DFT results

formula & system & functional & remark & average reaction energy from zero to this coverage [eV] \\
\hline
0.7 O per nm² adsorbed on fully H-capped Ge(110) (one H on every topmost Ge) & reaction H2O(g) → O(surface) + H2(g), lateral cell area of 1.36 nm² & rev-vdW-DF2//r2SCAN+rVV10 & r2SCAN+rVV10 missed its lab check on metals & -0.10 \\
initially bare GaN(10$\bar{1}$0) after substitution of 1.0 N per nm², each by 3 Br & reaction N(surface) + 3/2 Br2(g) → 3 Br(surface) + 1/2 N2(g), lateral cell area of 0.99 nm² & RPBE//r2SCAN+rVV10 & not checked against measurements & -4.08 \\